When ordered CdS0.5Se0.5 in P3m1 is calculated with Stillinger-Weber (force field), the elastic modulus C44 is 33.31 GPa.

When Bi4PO4Br in C2/m is calculated with PBEsol, the modulus of rigidity (Hill average) is 35.28 GPa and the Hill-averaged Young's modulus is 90.26 GPa.

We ran SevenNet-0 (machine-learned potential) on tetragonal spinel lithium zinc niobate (+1% equibiaxial strain in (100), other strain components zero) and found that its E_strain is 1.731 meV per atom and its half-trace of the in-plane stress tensor (compression negative) is 2.339 GPa.

When Sr2TiRuO6 in P4/mmm (at 4 GPa) is calculated with PBE, the (V − V_0)/V_0 is -2.182 %.